First-principles data

Calculations on La3BeVS7 (#173) with r²SCAN yield a bulk modulus of 60 GPa.

Calculations on Rb2Be3S4 (#72) with r²SCAN yield an electron density of states mass of 0.48 m_e, an effective density of conduction states at 300 K of 8.5e+18 per cm³, a distance to the next conduction band of 0.68 eV, a hole mass of 1.9 m_e, a hole density of states mass of 3.5 m_e and an effective density of valence states at 300 K of 1.6e+20 per cm³.

Calculations on Nb2Co2Au (P4/mbm) with r²SCAN yield an elastic constant (C11) of 310 GPa, an elastic constant (C12) of 131 GPa, an elastic constant (C13) of 140 GPa, an elastic constant (C33) of 296 GPa, an elastic constant (C44) of 94.5 GPa and an elastic constant (C66) of 109 GPa.

With r2SCAN+rVV10, we obtain for C12H12N4O4Zn (#2) an elastic constant (C11) of 17.9 GPa, an elastic constant (C12) of 11.9 GPa, an elastic constant (C13) of 11.6 GPa, an elastic constant (C22) of 26.2 GPa, an elastic constant (C23) of 11.9 GPa and an elastic constant (C33) of 15.5 GPa.

Calculations on (NH4)2SrFe(CN)6·2H2O (#15) with r2SCAN+rVV10 yield a field gradient Vzz (Sr) of 3.05 ×10²¹ V/m², a field gradient's asymmetry (Sr) of 0.88, a quadrupole coupling size (Sr) of 22.5 MHz, a highest NQR line (Sr) of 3.50 MHz, a field gradient Vzz (Fe) of -0.55 ×10²¹ V/m² and a field gradient's asymmetry (Fe) of 0.70.

With r2SCAN+SOC, we obtain for FePt2Sn4 (#166) a magnetic anisotropy constant of 0.48 MJ/m³ and a magnetic anisotropy energy of 0.44 meV per magnetic atom.

With r2SCAN+rVV10, we obtain for Rb2PtBr4 (#139) a field gradient Vzz (Rb) of -1.43 ×10²¹ V/m², a field gradient's asymmetry (Rb) of 0.00, a quadrupole coupling size (Rb) of 4.61 MHz, a highest NQR line (Rb) of 2.30 MHz, a field gradient Vzz (Br) of 40.5 ×10²¹ V/m² and a field gradient's asymmetry (Br) of 0.16.

With r2SCAN+rVV10, we obtain for C7H8MnO7 (#154) an electrons per atom (filled shells, O 2p) of 4.7 and a band centre from the valence band top (filled shells, O 2p) of -5.79 eV.

Calculations on Fe2Pd8Ge (#12) with r²SCAN yield a nearest neighbours (Fe–Pd) of 2.51 Å and a nearest neighbours (Pd–Ge) of 2.55 Å.

With r²SCAN, we obtain for HfNiRhSn (#216) an electrons per atom (filled shells, Sn 5s) of 1.3, a band centre from the Fermi level (filled shells, Sn 5s) of -8.95 eV, an electrons per atom (filled shells, Sn 5p) of 3.0 and a band centre from the Fermi level (filled shells, Sn 5p) of -4.15 eV.

With r²SCAN, we obtain for Ba8Zr3Sb4O24 (#139) a field gradient Vzz (Ba) of -3.57 ×10²¹ V/m², a field gradient's asymmetry (Ba) of 0.27, a quadrupole coupling size (Ba) of 20.4 MHz and a highest NQR line (Ba) of 10.3 MHz.

With r²SCAN, we obtain for Pd4Zn3 (#148) a mean Bader charge (Pd) of -0.37 e and a mean Bader charge (Zn) of 0.50 e.

Calculations on Sc3Co2Ga (#123) with r²SCAN yield a net magnetic moment of 0.00 μB per atom.

With r²SCAN, we obtain for CuAu7Al2 (#139) a formation energy of -0.18 eV per atom.

Calculations on BiCrO3 (#161) with r2SCAN+U yield a sizes of spin moments (with spin-orbit coupling, Cr) of 2.40 μB.

With r²SCAN, we obtain for BaSrCu2S2F2 (P4mm) a mean electron effective mass of 0.53 electron masses.